formula  system  theory  remark  result
amorphous InGaZnO4  O atom (bonded to 2 In and 1 Zn; 2.13 Å from the defect) at interstitial H (charge +1; as a hydroxyl; nearest metals Zn at 2.2 Å, Ga at 2.4 Å, In at 2.7 Å, Ga at 2.8 Å and In at 2.9 Å)  r2SCAN meta-GGA  such values missed their lab check; a learned potential made the glass  quadrupole coupling C_Q of ¹⁷O 4.97 MHz; field-gradient asymmetry η 0.57
a-InGaZnO (In:Ga:Zn = 4:2:3)  O atom (bonded to 1 In, 1 Ga and 2 Zn at 1.97 to 2.15 Å), sample 2, generated by quenching, no defect introduced  LAK on r2SCAN geometries  such values missed their lab check; a learned potential made the glass  quadrupole coupling C_Q of ¹⁷O 3.74 MHz
a-InGaZnO (In:Ga:Zn = 5:1:3)  O atom (bonded to 3 In; 3.67 Å from the defect) at interstitial H (charge -1; as H on metal; nearest metals Zn at 1.7 Å, In at 1.9 Å, In at 2.9 Å, Zn at 3.1 Å and In at 3.5 Å)  r2SCAN meta-GGA  such values missed their lab check; a learned potential made the glass; usually not the lowest form at this charge; includes a lasting rearrangement of the glass  quadrupole coupling C_Q of ¹⁷O 4.51 MHz; field-gradient asymmetry η 0.37
a-InGaZnO (In:Ga:Zn = 2:1:1)  O atom (bonded to 3 In and 1 Zn at 1.93 to 2.21 Å), sample 6, generated by quenching, no defect introduced  r2SCAN with semicore states  such values missed their lab check; a learned potential made the glass; the sign means little, as η is near 1  quadrupole coupling C_Q of ¹⁷O -1.53 MHz
a-InGaZnO (In:Ga:Zn = 10:1:1)  O atom (bonded to 3 In and 1 Ga at 1.89 to 2.31 Å), sample 3, generated by quenching, no defect introduced  LAK on r2SCAN geometries  such values missed their lab check; a learned potential made the glass; the sign means little, as η is near 1  quadrupole coupling C_Q of ¹⁷O -2.12 MHz
a-InGaZnO (In:Ga:Zn = 1:1:4)  O atom (bonded to 1 In, 1 Ga and 1 Zn; 2.87 Å from the defect) at interstitial H (charge -1; as a hydroxyl; nearest metals Zn at 2.2 Å, Zn at 2.3 Å, In at 2.5 Å, Zn at 2.7 Å and Zn at 2.9 Å)  LAK on r2SCAN geometries  such values missed their lab check; a learned potential made the glass; metals trap two of the electrons, and in HSE06 such forms are almost never as stable as charge +1; includes a lasting rearrangement of the glass  quadrupole coupling C_Q of ¹⁷O 4.33 MHz
amorphous indium-gallium oxide (2:1 In:Ga)  O atom (bonded to 4 In; 3.23 Å from the defect) at interstitial H (charge -1; as H on metal; nearest metals In at 1.9 Å, In at 1.9 Å, Ga at 2.5 Å, Ga at 2.6 Å and In at 3.2 Å)  HSE06 on r2SCAN geometries  such values missed their lab check; a learned potential made the glass; usually not the lowest form at this charge; includes a lasting rearrangement of the glass  quadrupole coupling C_Q of ¹⁷O 2.38 MHz
a-InGaZnO (In:Ga:Zn = 2:2:1)  O atom (bonded to 2 Ga and 1 Zn; 2.83 Å from the defect) at interstitial H (charge +1; as a hydroxyl; nearest metals Ga at 2.4 Å, In at 2.5 Å, Zn at 2.8 Å, Ga at 2.9 Å and In at 3.4 Å)  HSE06 on r2SCAN geometries  such values missed their lab check; a learned potential made the glass  quadrupole coupling C_Q of ¹⁷O 3.92 MHz
a-InGaZnO (In:Ga:Zn = 1:2:1)  O atom (bonded to 2 Ga and 1 Zn; to 3 Ga without the defect; 2.60 Å from the defect) at an O vacancy holding one H (charge -1; as H on metal; the missing O was bonded to 3 Ga; nearest metals Ga at 1.4 Å, Zn at 2.0 Å, Ga at 2.3 Å, Zn at 3.0 Å and Ga at 3.2 Å)  LAK on r2SCAN geometries  such values missed their lab check; a learned potential made the glass; metals trap two of the electrons, and in HSE06 such forms are almost never as stable as charge +1  quadrupole coupling C_Q of ¹⁷O 4.18 MHz
amorphous In-Zn oxide (In:Zn = 1:2)  O atom (bonded to 1 In and 4 Zn; to 1 In and 3 Zn without the defect; 3.77 Å from the defect) at interstitial H (charge +1; as a hydroxyl; nearest metals Zn at 2.5 Å, Zn at 2.5 Å, In at 2.7 Å, In at 2.9 Å and Zn at 3.1 Å)  HSE06 on r2SCAN geometries  such values missed their lab check; a learned potential made the glass; includes a lasting rearrangement of the glass  quadrupole coupling C_Q of ¹⁷O 1.99 MHz
amorphous-phase Ga2O3  O atom (bonded to 3 Ga at 1.84 to 2.03 Å) (the higher in coupling of 2 such), sample 1, generated by quenching, no defect introduced  HSE06 on r2SCAN geometries  such values missed their lab check; a learned potential made the glass  quadrupole coupling C_Q of ¹⁷O 6.73 MHz
amorphous indium-gallium oxide (1:5 In:Ga)  O atom (bonded to 1 In and 2 Ga; 3.42 Å from the defect) at interstitial H (charge -1; as H on metal; nearest metals Ga at 1.6 Å, Ga at 2.6 Å, Ga at 3.1 Å, Ga at 3.2 Å and Ga at 3.3 Å)  r2SCAN meta-GGA  such values missed their lab check; a learned potential made the glass; usually not the lowest form at this charge  quadrupole coupling C_Q of ¹⁷O 6.85 MHz; field-gradient asymmetry η 0.16